Simulation summary

formula  symmetry  case  functional  remark  ΔE_sub [eV]
InO4Pd2  C2/c  Sn_In defect, on 1 of 4 sublattice sites  r2SCAN  -  -0.56
AsGa2In2P3  Amm2  Al_In defect, on 1 of 8 sublattice sites  rVV10  doubtful: it includes the strain energy of another functional's geometry  -0.89
Ga4InN5  Imm2  O_N defect (next to 2 Ga and 2 In), on 1 of 15 sublattice sites  LDA  doubtful: it includes the strain energy of another functional's geometry  -1.42
Te6Zr5  P-3m1  I_Te defect (site 1 of 3), on 1 of 18 sublattice sites  HSE06  -  0.85
Bi2GeMnS6  R3  Sb_Bi defect (site 1 of 2), on 1 of 6 sublattice sites  BEEF-vdW  not the ground state; doubtful: it includes the strain energy of another functional's geometry  0.78
Ag2Br6GeSn  R3  S_Br defect (site 1 of 2), on 1 of 18 sublattice sites  LAK  doubtful: it includes the strain energy of another functional's geometry  1.61
Ca9In3O2  P-3m1  Ge_In defect (site 2 of 2), on 1 of 6 sublattice sites  PBEsol  -  -0.47
beta-germanium(IV) nitride  -  Li_Ge defect, on 1 of 18 sublattice sites  HSE06  doubtful: it includes the strain energy of another functional's geometry  5.05